First-principles data

At the HSE06 on r2SCAN geometries level, an O atom (bonded to 2 Ga and 1 Zn; 3.63 Å from the defect) at an O vacancy (charge +2; the missing O was bonded to 1 In and 2 Zn; nearest metals Zn at 2.2 Å, In at 2.4 Å, Zn at 3.0 Å, Ga at 3.1 Å and Ga at 3.2 Å) in low-density a-InGaZnO4 (ρ = 5.24 g/cm³) (remark: such values missed their lab check; a learned potential made the glass) shows an electric quadrupole coupling constant C_Q of the O-17 nucleus of 5.68 MHz.